Calculated properties

Formula, Space group, System, Functional, Energy of substitution [eV]
SrMg6Zn4, P-6m2, "Ca substitutional on Mg (12-fold site), site fraction 1/18", DFT-HSE06, 0.16